DFT results

## rock salt KBr (space group Fm-3m)
HSE results
effective isotropic shear modulus μ: 7.97 GPa
E_iso: 20.2 GPa
isotropic transverse contraction ratio: 0.265
second-order elastic constant C11: 32.7 GPa
second-order elastic constant C12: 5.1 GPa
second-order elastic constant C13: 5.1 GPa
measured: shear modulus 7.2 GPa (rocksalt), Young's modulus 26.9 GPa (cubic, single crystal), Poisson's ratio 0.276 (rock salt, single crystal, 300 K, Hill average of single-crystal constants, ultrasonic pulse), C11 34.63 GPa (300 K), C12 5.6 GPa (single crystal, extrapolated to 0 K)

## rock salt AgBr
B3LYP results
effective isotropic shear modulus μ: 8.12 GPa
E_iso: 22.5 GPa
isotropic transverse contraction ratio: 0.387
second-order elastic constant C11: 41.7 GPa
second-order elastic constant C12: 28.8 GPa
second-order elastic constant C13: 28.8 GPa
measured: shear modulus 8.8 GPa, Young's modulus 25.3 GPa, Poisson's ratio 0.397 (NaCl type, polycrystal, Voigt average from single-crystal elastic constants), C11 56.3 GPa (bromyrite, single crystal, 299 K), C12 33 GPa (single crystal, 293 K, ultrasonic)

## SrIn2As2 (space group P63/mmc)
optB88-vdW results
effective isotropic shear modulus μ: 28.4 GPa
E_iso: 70.5 GPa
isotropic transverse contraction ratio: 0.242
second-order elastic constant C11: 85.5 GPa
second-order elastic constant C12: 25.1 GPa
second-order elastic constant C13: 26.3 GPa

## orthorhombic SmAlO3
LDA results
effective isotropic shear modulus μ: 123 GPa
E_iso: 308 GPa
isotropic transverse contraction ratio: 0.251
second-order elastic constant C11: 312 GPa
second-order elastic constant C12: 108 GPa
second-order elastic constant C13: 132 GPa
measured: shear modulus 123 GPa (perovskite, isotropic aggregate)